Computed values

| formula | symmetry | method | remark | electron band mass [m₀] |
|---|---|---|---|---|
| In$_{2}$TiF$_{6}$ | C2/m, #12 | SCAN+rVV10 | - | 1.60 |
| LiHfPtIn | F-43m, #216 | LAK | - | 1.10 |
| SrBiPO$_{6}$ | P312, #149 | r2SCAN+D3(BJ) | - | 0.50 |
| Sn2GeSi7 | R3m | r2SCAN+rVV10 | doubtful: the gap is so narrow that the bands may be inverted | 0.29 |
| SrMg4SO4 | C2/m | DFT (LDA) | - | 0.30 |
| CaCu2SiS2Se2 | Fmm2 | DFT (PBEsol) | doubtful: it relaxed to a cell whose proportions differ from the given one's by over 8% | 0.29 |
| PGaSO$_{6}$ | P312, #149 | r2SCAN+D3(BJ) | - | 0.54 |
| Lu2Cl3I3 | P-6 | DFT (LDA) | doubtful | 0.70 |